Simulation summary

- alpha-AlF3 (R-3c), Zr on Al's site: HSE nearest-neighbour distance d<sub>NN</sub> of Zr (neighbour: F), charge -2 1.98 Å, Zr dopant offset from the lattice site at q = -2 0.61 Å